Calculated properties

cuprite-type silver oxide, (111) slab, 5.4 Å film
functional: DFT-LDA
valence band maximum below the vacuum level: 5.74 eV

HfSnS4 (space group Imma), (110) slab, 10.3 Å film
functional: HSE06@PBE
electron affinity (EA): 4.86 eV

ordered Sn0.5Ge0.5Sb2Te4 (space group Cm)
functional: SevenNet-0 (machine-learned potential)
remark: doubtful: it includes the strain energy of another functional's geometry
E_form: -0.16 eV per atom

C15 YIr2 (space group Fd-3m), neutral Ir-on-Y antisite, 24-atom cell, Ir-rich
functional: DFT-LDA
remark: doubtful: it includes the strain energy of another functional's geometry
formation enthalpy: 1.95 eV

HfSnO4 (space group P-421m)
functional: PBE0
theoretical largest spacing between adjacent energy levels near the Fermi level: 5.112 eV
theoretical HOMO-LUMO gap: 5.112 eV

ordered Hg0.25Cd0.5Zn0.25O (space group P3m1)
functional: SevenNet-0 (machine-learned potential)
volume per atom: 16.1 Å3/atom

TaW2 (space group P-3m1), (10-10) slab, 3.9 Å film
functional: GGA-PBEsol
work function Φ: 4.47 eV

ordered SnS0.25Se1.75 (space group Pm), I(Se) center (site 4 of 7), 1 in 14
functional: PBE+D3(BJ)
theoretical largest spacing between adjacent energy levels near the Fermi level: 0.540 eV
theoretical HOMO-LUMO gap: 0.000 eV